First-principles data

| Formula | System | Functional | Remark | E_rel vs. AbbA BcA stacking [meV per unit cell] | Interlayer distance between facing atomic planes [Å] |
|---|---|---|---|---|---|
| a bilayer of ZrSSe (S-Zr-Se from the bottom) on GaSe in AbbA CaB stacking | sites lettered from the bottom, anions in capitals, strained to a common lattice | optB86b-vdW | not checked against measurements; sensitive to the choice of valence shells | 15.04 | 3.138 |